Computed values

formula & symmetry & system & functional & remark & result \\
\hline
monoclinic Sn₃Mn₂O₈ & C2/m, No. 12 & P at the O position (next to 3 Sn), 1 in 16 & DFT-r2SCAN & - & a-axis length 10.17 Å; unit-cell parameter b 6.222 Å; lattice parameter c 5.473 Å; mean distance between the dopant and its 3 nearest neighbours 2.466 Å; atomic volume change ΔΩ/Ω0 1.437 % \\
NbWS4 & Cm & - & r2SCAN+D3(BJ) & - & a-axis length 12.22 Å; unit-cell parameter b 3.255 Å; lattice parameter c 5.650 Å; volumetric mass density 6.061 g/cm3; mean nearest-neighbor separation 2.416 Å; lattice parameter β (conventional cell) 98.97 ° \\
Ga2AlAsSb2 & Cm & Ge substituting for Al, 1 in 6 & DFT-r2SCAN & - & a-axis length 14.02 Å; unit-cell parameter b 4.276 Å; lattice parameter c 5.997 Å; mean distance between the dopant and its 4 nearest neighbours 2.635 Å \\
tetragonal YSi₃ & I4/mmm, No. 139 & Mn at the Y position (17-fold site), 1 in 8 & DFT-r2SCAN & - & a-axis length 7.178 Å; lattice parameter c 10.84 Å; mean distance between the dopant and its 17 nearest neighbours 3.271 Å; atomic volume change ΔΩ/Ω0 -1.110 % \\
tetragonal Rh₂MgSi & P4/mmm, No. 123 & - & DFT-r2SCAN & doubtful & a-axis length 2.929 Å; lattice parameter c 6.354 Å \\
stannite SnCoCu₂S₄ & - & Pb at the Cu position, 1 in 8 & DFT-r2SCAN & - & a-axis length 5.431 Å; lattice parameter c 10.98 Å; mean distance between the dopant and its 4 nearest neighbours 2.736 Å; atomic volume change ΔΩ/Ω0 4.747 % \\
tetragonal AlGaTi & I4₁/amd, No. 141 & - & DFT-r2SCAN & - & a-axis length 3.937 Å; lattice parameter c 24.11 Å; volumetric mass density 5.138 g/cm3; mean nearest-neighbor separation 2.684 Å; shortest interatomic distance 2.669 Å \\
tetragonal BSiGeAs & P4̄, No. 81 & - & DFT-r2SCAN & - & a-axis length 5.166 Å; lattice parameter c 10.21 Å; volumetric mass density 4.547 g/cm3; mean nearest-neighbor separation 2.144 Å; mean As–neighbor distance (4 nearest neighbors) 2.427 Å \\